According to transition-state theory on optB88-vdW//r2SCAN+rVV10, the reaction Mo(PhEt)2 → Mo(PhEt)* + PhEt (Mo(PhEt)2 = bis(ethylbenzene)molybdenum) on chlorinated (-111) surface of monoclinic HfO2 with terminal and bridging Cl coverages of 2.3 and 6.9 nm⁻², respectively (1.31 nm² cell, gas at 10 Pa) (remark: r2SCAN+rVV10 missed its lab check on sticking probabilities; a lower path may exist; a spin crossing wasn't calculated; includes the strain of a crowded layer; the saddle may be that of another motion) has a log10 of the rate constant of the reverse reaction in s⁻¹ at 250 °C of 7.3 and a log10 γ (γ = reaction probability per collision) at 250 °C of -9.3. At the transition-state theory on optB88-vdW//r2SCAN+rVV10 level, the reaction [C4H9S]* + InMe3 → Me* + [C4H9S]InMe2 (InMe3 = trimethylindium) at a full inhibitor layer of butanethiol (bound by BuSH → C4H9S* + ½ H2; 5.6 per nm²) on clean (100) surface of TiN (1.78 nm² cell, gas at 10 Pa) (remark: not checked against measurements; from a constrained structure, not a true saddle; in the adsorbed product the ligand only bridges to the surface; other bonds change too; the constraint may raise the top; the reference layer relaxed to a lower form; with estimated vibrations) shows a log10 of the rate constant of the reverse reaction in s⁻¹ at 250 °C of 7.9. According to transition-state theory on rev-vdW-DF2//r2SCAN+rVV10, the reaction Si(OH)(OtBu)3 → C12H27O4Si* + H* (by O-H scission; Si(OH)(OtBu)3 = tris(tert-butoxy)(hydroxy)silane) at a full inhibitor layer of aniline (bound by aniline → C6H6N* + ½ H2; 1.9 per nm²), less one molecule per cell, on clean (0001) surface of ruthenium (1.57 nm² cell, gas at 10 Pa) (remark: not checked against measurements; an unconfirmed saddle; other bonds change too; with estimated vibrations) has a log10 of the rate constant of the reverse reaction in s⁻¹ at 250 °C of 12.0. At the transition-state theory on rev-vdW-DF2//r2SCAN+rVV10 level, the reaction Ru(tmm)(CO)3 → Ru(tmm)(CO)3* (between the inhibitors; Ru(tmm)(CO)3 = tricarbonyl(trimethylenemethane)ruthenium) at a full inhibitor layer of (dimethylamino)trimethylsilane (bound by SiMe3(NMe2) → SiC5H14N* + ½ H2; 2.0 per nm²) on clean (110) surface of molybdenum (1.54 nm² cell, gas at 10 Pa) (remark: not checked against measurements; from a constrained structure, not a true saddle; the inhibitors move aside, over an unknown barrier; the top may be a constrained point on the way into the layer; with estimated vibrations) shows a log10 of the rate constant of the reverse reaction in s⁻¹ at 250 °C of -32.3 and a log10 γ (γ = reaction probability per collision) at 250 °C of -9.7. At the transition-state theory on rev-vdW-DF2//r2SCAN+rVV10 level, the reaction MoCl5 → MoCl4* + Cl* at a full inhibitor layer of butanethiol (bound by BuSH → C4H9S* + ½ H2; 5.6 per nm²), less one molecule per cell, on clean (110) surface of copper (1.08 nm² cell, gas at 10 Pa) (remark: not checked against measurements; from a constrained structure, not a true saddle; the inhibitors move aside, over an unknown barrier; the top may be a constrained point on the way into the layer; with estimated vibrations) shows a log10 of the rate constant of the reverse reaction in s⁻¹ at 400 °C of 1.6 and a log10 γ (γ = reaction probability per collision) at 400 °C of -1.3. According to transition-state theory on r2SCAN+rVV10, the reaction C2H3O2* → C2H3O* + O* at a full inhibitor layer of acetic acid (bound by AcOH → C2H3O2* + ½ H2; 6.8 per nm²) on clean (0001) surface of cobalt (1.47 nm² cell) (remark: this method missed its lab check on layers' densities and losses; other bonds change too; the products may lie far above their lowest places; with estimated vibrations) has a log10 of the rate constant of the reverse reaction in s⁻¹ at 250 °C of 11.4. According to transition-state theory on rev-vdW-DF2//r2SCAN+rVV10, the reaction HfCl4 → HfCl3* + Cl* at a full inhibitor layer of octylphosphonic acid (bound by OctPO3H2 → PC8H18O3* + ½ H2; 5.4 per nm²) on bare W(110) (1.48 nm² cell, gas at 10 Pa) (remark: not checked against measurements; a higher saddle may lie on the way; from a constrained structure, not a true saddle; includes a rearrangement of the surface; other bonds change too; the inhibitors move aside, over an unknown barrier; with estimated vibrations) has a log10 of the rate constant of the reverse reaction in s⁻¹ at 250 °C of -5.2. According to transition-state theory on rev-vdW-DF2//r2SCAN+rVV10, the reaction Ru(acac)3 → Ru(acac)2* + acac* (Ru(acac)3 = tris(acetylacetonato)ruthenium) on clean c-TaN(100), distorted (1.54 nm² cell, gas at 10 Pa) (remark: this method missed its lab check on sticking probabilities; from a constrained structure, not a true saddle; its electronic state is in doubt; the ideal slab's distortion is peculiar to this cell; with estimated vibrations) has a log10 of the rate constant of the reverse reaction in s⁻¹ at 250 °C of -7.0. According to transition-state theory on r2SCAN+rVV10, the reaction O-H* + MoO2(acac)2 → O-MoO2(acac)* + Hacac (MoO2(acac)2 = bis(acetylacetonato)dioxomolybdenum) at a full inhibitor layer of acetic acid (bound by AcOH + OH* → C2H3O2* + H2O; 5.4 per nm²) on amorphous Al2O3 surface bearing 7.2 OH groups per nm² (1.11 nm² cell, gas at 10 Pa) (remark: not checked against measurements; one patch of a glass that a learned potential made; the inhibitors move aside, over an unknown barrier; the reference layer relaxed to a lower form; the slab has a lower form; with estimated vibrations) has a log10 of the rate constant of the reverse reaction in s⁻¹ at 250 °C of 2.8 and a log10 γ (γ = reaction probability per collision) at 250 °C of -26.0.